DFT results

Q: What does r²SCAN give for baddeleyite-type scandium oxide fluoride?
A: The average phonon frequency of the Sc atoms is 298 1/cm, the average phonon frequency of the O atoms is 465 1/cm and the average phonon frequency of the F atoms is 284 1/cm.

Q: What does HSE06+SOC give for p-type conduction in ilmenite-type magnesium metatitanate?
A: The thermopower S with 1e+18 carriers/cm³ at 300 K is 805 μV/K, the thermopower S with 1e+19 carriers/cm³ at 300 K is 607 μV/K, the thermopower S with 1e+20 carriers/cm³ at 300 K is 409 μV/K and the thermopower S with 1e+21 carriers/cm³ at 300 K is 218 μV/K.